First-principles data

crystal & space group & system & method & remark & result \\
\hline
hydroxylated ($\bar{1}$11) surface of monoclinic ZrO$_2$ with 4.5 bridging OH groups per nm² & - & C atom (in C7H11NZr; bonded to 3 H and N; one of 2 alike) of the adsorbed product of the step O-H* + O-Zr(C5H5)(NMe2)2* → (O)2Zr(C5H5)(NMe2)* + HNMe2 (earlier: ZrCp(NMe2)3 binds at O-H and loses NMe2 as HNMe2), 0.75 nm⁻² coverage & r2SCAN ΔSCF on r2SCAN+rVV10 geometries & not checked against measurements; the product may have lower forms & core-level C 1s binding-energy shift (relative to C bonded to 3 H and N in gaseous ZrCp(NMe2)3) -0.90 eV; initial-state part of the C 1s shift (relative to C bonded to 3 H and N in gaseous ZrCp(NMe2)3) 0.17 eV; final-state (screening) part of the C 1s shift (relative to C bonded to 3 H and N in gaseous ZrCp(NMe2)3) -1.07 eV \\
gas-phase silylation Co(Me-amd)2 + Si2H6 → Co(Me-amd)(SiH3) + SiH3N(C(CH3)(NCH3))(CH3) & - & Me-amd: N,N'-dimethylacetamidinate & transition-state theory with Eckart tunneling on r2SCAN-D4//ωB97X-D3(BJ) & not checked against measurements & log10 of the rate constant in cm³ molecule⁻¹ s⁻¹ (100 °C, high-pressure limit) -18.1; log10 of the rate constant in cm³ molecule⁻¹ s⁻¹ (200 °C, high-pressure limit) -16.4; log10 of the rate constant in cm³ molecule⁻¹ s⁻¹ (300 °C, high-pressure limit) -16.1; log10 of the rate constant in cm³ molecule⁻¹ s⁻¹ (400 °C, high-pressure limit) -16.0 \\
CoSi2 & Fm-3m & randomly placed Co atoms on Si sites, 12.1 per 100 lattice sites, or 18% of the Si sites, begun with parallel moments & PBEsol & - & root-mean-square displacement of the atoms from their lattice sites 0.03 Å; largest principal strain against the perfect crystal at equal volume (in any cell, uncertain by up to 2 points) 0.3 % \\
AlN & - & complex formed by a hydrogen interstitial defect and calcium at the aluminum position, overall spin moment 0 μB when the defect charge is 0, 1 μB when it is -1, metastable arrangement when it is -1 & r²SCAN & one charge is never the lowest (negative U); this method missed its lab check & transition level above valence band (0/-1) 4.83 eV; transition level below conduction band (0/-1) 0.07 eV \\
gas-phase dissociative electron attachment e⁻ + LaH(NEtMe)2 → La(NEtMe)2⁻ + H & - & - & B2GP-PLYP-D3(BJ)//ωB97X-D3(BJ) & not checked against measurements & thermochemical threshold energy at 0 K 2.26 eV \\
As vacancy near the As-terminated In$_{0.5}$Ga$_{0.5}$As(001)/Al$_2$O$_3$ interface & - & site 9.7 Å inside In$_{0.5}$Ga$_{0.5}$As from interface 1, where the upper (001) face of In$_{0.5}$Ga$_{0.5}$As, terminated by As, meets Al$_2$O$_3$, with 2 Ga and 2 In nearest neighbours & HSE06 & one site in one model; shallow levels aren't counted & stable charge across the gap of In0.5Ga0.5As 1 e \\
cleavage of the Si–O bond by aqueous HF$_2$⁻ in the SiF$_3$-OSiH$_3$ cluster model of SiO$_2$ & - & no further explicit solvent waters, etchant at 1 M, associative pathway & ωB97M-V/SMD//B3LYP-D4 & this method missed its lab check; with so few waters the barrier may be far off & Gibbs energy barrier at 25 °C (largest rise from the reactants or any minimum reached first) 60.7 kJ/mol; log10 of the Eyring rate per bond in s⁻¹ (25 °C, 1 mol/L of etchant) 2.2; log10 of the second-order Eyring rate constant per bond in L mol⁻¹ s⁻¹ (25 °C, dilute limit) 8.0 \\
Ni$_3$Si & Pm$\bar{3}$m, No. 221 & L1_2 structure, uniaxial tension along [110], all other stress components relaxed & r²SCAN & past the first instability in r2SCAN & distance between the Ni-Si neighbours that the load stretches most (at 12.5% tensile strain) 2.754 Å \\
clean Ir(111) surface after uptake of 15.7 H atoms/nm² & - & removal of one surface atom as IrH(g), 0.76 nm² supercell & RPBE//r2SCAN+rVV10 & not checked against measurements; an upper bound & removal energy (at the easiest site found, with any ligands taken from the surface) 6.84 eV \\
the aqueous cleavage of the Si-N bond of Si(OH)2-NH in the ring Si(OH)2NH(SiH2NH) (a cluster model of silicon nitride) by HF & - & 3 further explicit waters, etchant at 1 mol/L, direct path with no adduct & ωB97M-V/SMD//B3LYP-D4 & this method missed its lab check; the change with temperature is unreliable; ωB97M-V's Si-N barriers are far below those from measured etch rates & Gibbs energy barrier at 80 °C (largest rise from the reactants or any minimum reached first) 30.7 kJ/mol; log10 of the Eyring rate per bond in s⁻¹ (80 °C, 1 mol/L of etchant) 8.3 \\
Ru(0001), with a full layer of H in fcc hollows & - & N atom (in C8H22N2Si; bonded to H, C and Si) of reacted SiH2(NHtBu)2 (turned into C8H23N2Si (with H from the slab, on Ru)), coverage 0.63 per nm² & PBEsol ΔSCF on r2SCAN+rVV10 geometries & not checked against measurements; other products may be lower & core-level N 1s binding-energy shift (relative to N bonded to H, C and Si in gaseous SiH2(NHtBu)2, after adding the adsorbate-free surface's work function) -0.07 eV \\
single Mo adatom on the Al(111) surface alloy with 25 at.% Sn in the outermost layer & - & - & r2SCAN+rVV10 & the adatom is metastable, as it's lower once it enters or rearranges the surface; the adatom is partly embedded, or the surface buckles under it; the added element's arrangement is assumed & energy change on exchange with a surface atom -2.073 eV \\
the gas-phase dissociation MgH(NiPr2) → Mg(NiPr2) + H & - & - & CCSD(T)//ωB97X-D3(BJ) & not checked against measurements & bond dissociation energy at 0 K 3.03 eV \\
hydroxylated α-Al$_2$O$_3$(0001) slab bearing 15.3 bridging OH per square nanometer of surface & - & band of the O-H stretch of weakly hydrogen-bonded OH bonded to two Al (the 2nd highest in wavenumber of 3 such; 2 modes per cell) at the reacting site after the step Ru(dmbd)(CO)3 → Ru(dmbd)(CO)2* + CO (dmbd = 2,3-dimethylbutadiene), 1.4 nm² surface cell & r2SCAN+rVV10 & such values missed their lab check in r2SCAN+rVV10; the product may have lower forms & harmonic wavenumber (intensity-weighted mean) 3798 cm-1; harmonic wavenumber with D in place of H 2763 cm-1 \\
α-cristobalite SiO$_2$(101) surface with 4.9 single silanol groups/nm² & - & reaction O-H* + Al(OiPr)3 → O-Al(OiPr)2* + iPrOH (first ligand exchange), cell area 1.63 nm² & r2SCAN+rVV10 & not checked against measurements & adsorption energy before reaction (negative if bound) -2.19 eV; reaction energy (from the separated reactants to the separated products) -1.72 eV; reaction energy (from the separated reactants to the separated products, at the best site found) -1.91 eV; reaction energy (from the separated reactants to the adsorbed products, before desorption) -2.73 eV; desorption energy of the gaseous product 1.00 eV \\
Si & - & complex formed by a carbon interstitial defect and substitutional antimony, net spin moment: 1 μB for charge 0, 0 μB for charge -1 & HSE06 + one-dimensional multiphonon theory & such values missed their lab check badly, and real capture can be far faster & direct multiphonon capture cross-section at 300 K (electron capture at charge 0) 1.9e-14 cm²; direct multiphonon capture cross-section at 150 K (electron capture at charge 0) 2.1e-14 cm²; direct multiphonon capture cross-section at 450 K (electron capture at charge 0) 1.6e-14 cm²; direct multiphonon capture coefficient at 300 K (electron capture at charge 0) 4e-07 cm³/s; activation energy of the capture cross-section near 300 K (electron capture at charge 0) -0.01 eV \\
tetragonal SrTiO$_3$ & - & missing titanium atom, overall spin moment 0 μB when the defect charge is 0, 1 μB when it is -1, metastable arrangement when it is 0 & DD-r2SCAN & a lower electronic state was found; one charge is never the lowest (negative U); one charge would lose its carrier to a band; depends on the cell's size; may include a distortion of the host itself; such values missed their lab check & vertical emission energy if radiative (electron capture at charge 0) 2.65 eV; vertical photoionization energy (hole release from charge 0) 1.10 eV \\
aminated m-HfO$_2$(001) surface with bridging NH$_2$ and bridging OH coverages of 3.8 and 3.8 nm⁻², respectively & - & O atom (in C7H5CoO2; bonded to C, and to 2 Hf of the surface) of reacted CoCp(CO)2 (turned into C7H7CoNO2 (with NH2 from the slab, on Hf)), 0.95 nm⁻² coverage & r2SCAN ΔSCF on r2SCAN+rVV10 geometries & not checked against measurements; the surface is metastable, as it has a lower form; other products may be lower & initial-state part of the O 1s shift (relative to O bonded to C in gaseous CoCp(CO)2) -1.38 eV \\
Mo-O bond breaking by HF(aq) in MoO$_3$ modeled as a MoO$_2$(OH)-OMoO$_2$OH cluster & - & no further explicit solvent waters, etchant at 1 M, metal binds the new group first & PBE0-D3(BJ)/SMD//B3LYP-D4 & this method missed its lab check; includes the metal's uptake of water; the metal may hold too few waters; forms with a further bridge, which can be much lower, were left out & Gibbs energy of the reactant complex relative to the separated reactants (25 °C) 8.4 kJ/mol; Gibbs energy of the first transition state relative to the separated reactants (Mo-F forms and H transfer, 25 °C) 40.9 kJ/mol; Gibbs energy of the intermediate relative to the separated reactants (with the bond whole and a new group other than water on the metal, 25 °C) -13.2 kJ/mol; Gibbs energy of the second transition state relative to the separated reactants (Mo-O breaks, 25 °C) 18.0 kJ/mol; Gibbs energy of the product complex relative to the separated reactants (25 °C) 10.5 kJ/mol \\
NH$_2$/NH-terminated β-Si$_3$N$_4$(0001) (6.0 NH$_2$/nm², 6.0 NH/nm²) & - & etch step (*N)2(*NH)SiF + HF(g) → (*N)2SiF2···*NH2 (HF adding across the Si-N back bond (to *NH); biaxially strained by -2%), cell area 1.44 nm² & r2SCAN+rVV10 & not checked against measurements & adsorption energy before reaction (negative if bound) -0.83 eV \\
C & Fd$\bar{3}$m, No. 227 & substitutional vanadium, charge -1, spin 1, about Td symmetry, nucleus: C with 4 C at 1.52 to 1.54 Å, 5.06 Å from the atom with the most spin, mean of 12 alike & HSE06 & - & principal ¹³C hyperfine value (smallest in size) 0.44 MHz; principal ¹³C hyperfine value (middle in size) 0.56 MHz; principal ¹³C hyperfine value (largest in size) 0.84 MHz; core-polarization part of the isotropic ¹³C hyperfine coupling 0.03 MHz \\
Rh & Fm-3m & free-standing 1.21 nm thick (110) film, 9 atomic layers, with 9.8 H atoms/nm² adsorbed in an ordered layer on the top face & r²SCAN & magnetic here, unlike the bulk, perhaps spuriously & height of H above the film's highest atom 1.11 Å; shortest distance from adsorbed H to Rh 1.74 Å \\
a Ga vacancy near the interface of SiO2 on GaN(1-100) & - & 1.5 Å into the GaN from interface 2, at a site bonded to 4 N & HISS & one site in one model; not converged with the cell's size; the same calculation in HSE06 missed its lab check & effective correlation energy U (charge -2) 1.00 eV \\
cubic BAs & - & complex formed by silicon at the boron position and silicon at the arsenic position, charge 0, atom: Si with 1 Si at 2.24 Å and 3 As at 2.28 Å, part of the defect & HSE06 ΔSCF on r2SCAN geometries & such values missed their lab check; one k-point can split like atoms by about 0.3 eV; the frozen core may make Si's shifts 10 to 20% too large & core-level Si 2p binding-energy shift (relative to Si on B's site at charge +1) -0.99 eV \\
Pd$_2$Si & P$\bar{6}$2m, No. 189 & beryllium at the silicon position, most favorable crystallographically distinct site & r²SCAN & - & Bader charge of Be 1.44 e; magnetic moment of Be 0 μB; relaxation volume -3.5 Å³; shortest Be-Pd distance 2.38 Å \\
TiSi$_2$ & Fddd, No. 70 & Al randomly substituted for Si, defect-to-lattice-site ratio 2.9:100, corresponding to 4% of the silicon positions & PBEsol & - & root-mean-square displacement of the atoms from their lattice sites 0.03 Å; largest principal strain against the perfect crystal at equal volume (in any cell, uncertain by up to 2 points) 0.1 % \\
Re & P63/mmc & in tension along [0001], other stresses relaxed & RPBE & in r2SCAN the structure is unstable, or nearly so, even before it's strained & true tensile stress (at 15% tensile strain) 49.2 GPa; true tensile stress (at 17.5% tensile strain) 51.7 GPa; true tensile stress (at 20% tensile strain) 52.8 GPa; true tensile stress (at 22.5% tensile strain) 52.3 GPa; true tensile stress (at 25% tensile strain) 50.4 GPa \\
Ge dangling bond with mixed back-bonding (two Si, one Ge) near SiO$_2$-covered relaxed Si$_{0.5}$Ge$_{0.5}$(001) & - & 1.4 Å into the Si0.5Ge0.5 from interface 1, total charge +1, reaction: Ge-H → bare Ge + H in a nearby bond & r²SCAN & one path at one site in one model; the same calculation in HSE06 missed its lab check & energy of the transition state relative to the neutral passivated site alone and a hole at the valence edge of Si0.5Ge0.5 2.31 eV; energy of the final state relative to the neutral passivated site alone and a hole at the valence edge of Si0.5Ge0.5 1.83 eV \\
amorphous In-Ga mixed oxide with a molar In-to-Ga ratio of 2:1 & - & O atom (bonded to 3 In; 2.39 Å from the defect) at interstitial H (charge -1; as H on metal; nearest metals In at 1.8 Å, In at 1.8 Å, Ga at 3.0 Å, Ga at 3.1 Å and In at 3.3 Å) & HSE06 on r2SCAN geometries & such values missed their lab check; a learned potential made the glass; usually not the lowest form at this charge & quadrupole coupling C_Q of ¹⁷O 6.49 MHz \\
SiO2 on Si(001) (model 3) & - & Si dangling bond (backed by three Si, a centre of the Pb family) with Sb in place of the Si near the interface, 0.9 Å into the Si from interface 1 & HSE06 & one site in one model; not checked against measurements & passivation reaction energy (negative if exothermic) exchanging atoms with rhombohedral Sb and Si (Fermi level at mid-gap of Si) -0.94 eV \\
YAG (Y3Al5O12) & Ia-3d & K on Al's site, on the 16a site with 6 O neighbours at a mean 1.92 Å & DD-RSH-CAM & a lower state may be missing & emission width at 300 K (electron capture at charge -1) 0.79 eV \\
substitutional defect As_W in an unsupported 2H-WS$_2$ sheet one monolayer thick & - & - & rev-vdW-DF2 & a lower bound, as the guest's own compounds aren't counted; not checked against measurements & formation energy when neutral (W-rich, with As from solid As) 5.38 eV; formation energy when neutral (S-rich, with As from solid As) 2.89 eV \\